DFT results

Within r2SCAN+rVV10, polar orthorhombic (Pca21) Hf0.5Zr0.5O2 (in-plane cell vectors of the polar phase's (101) plane scaled by +1% biaxial strain, own orientation of lowest energy, one special quasi-random Hf16Zr16O64 cell) is found to have an effective coordination number around Hf of 6.8, a mean Hf bond length of 2.139 Å, an effective coordination number around Zr of 6.7, a mean Zr bond length of 2.151 Å, an effective coordination number around O of 3.4 and a mean O bond length of 2.144 Å.